Simulation summary

Compound	Symmetry	Theory	Result
Ru2LaLiO6	P4/mmm	PBE	volumetric mass density 6.096 g/cm^3; mean nearest-neighbour (NN) spacing 2.100 angstrom; a-axis lattice constant 3.954 angstrom; c lattice constant 7.738 angstrom; mean distance between the lithium site and the 12 closest atoms 2.864 angstrom
TaPb2ScO6	Pmm2	HSE06	calculated Eg (direct) 3.797 eV